r2SCAN gives Sn$_{6}$Mn$_{6}$Ti [P6/mmm, No. 191] an absolute local spin moment on Mn including SOC of 3.53 μ_B. r2SCAN gives Ir$_{5}$CoFe$_{4}$ [Pmmm, No. 47] an absolute local spin moment on Fe including SOC of 3.22 μ_B and an absolute local spin moment on Co including SOC of 2.13 μ_B. r2SCAN gives AmAc$_{5}$ [Cmmm, No. 65] an absolute local spin moment on Am including SOC of 7.01 μ_B and a net spin moment with SOC of 7.78 μB per formula unit. r2SCAN predicts that Cd$_{3}$AmP$_{3}$ [P6$_{3}$/mmc, No. 194] has an absolute local spin moment on Am including SOC of 5.87 μ_B. r2SCAN predicts that Pt$_{12}$Co$_{5}$Fe [Cmmm, No. 65] has an absolute local spin moment on Fe including SOC of 3.41 μ_B, an absolute local spin moment on Co including SOC of 2.23 μ_B, an absolute local spin moment on Pt including SOC of 0.29 μ_B and a net spin moment with SOC of 17.33 μB per formula unit. r2SCAN gives Hf$_{3}$CrS$_{6}$ [R$\bar{3}$, No. 148] an absolute local spin moment on Cr including SOC of 3.52 μ_B. r²SCAN+rVV10 gives YbBi2O4 [P21/m] an absolute local spin moment on Yb including SOC of 0.49 μ_B and a net spin moment with SOC of 0.40 μB per formula unit. r²SCAN+rVV10 predicts that MnSiTe$_{3}$ [R$\bar{3}$, No. 148] has an absolute local spin moment on Mn including SOC of 4.16 μ_B and a net spin moment with SOC of 4.02 μB per formula unit.